LDA gives ordered HfGeSe₀.₇₅S₀.₂₅ (I4mm, No. 107) an energy of formation of -1.10 eV per atom. PBEsol gives ZnCaGe (F-43m, No. 216) (remark: doubtful) an electron-phonon coupling constant λ of 0.144 and an electrons' mean free path at 300 K of 15.66 nm. LDA gives MgB₂C₂ (Pnnm, No. 58) a volume of 9.0 Å³ per atom. MACE-MPA-0 (machine-learned potential) gives 2H-CuYO₂ a volume of 15.9 Å³ per atom.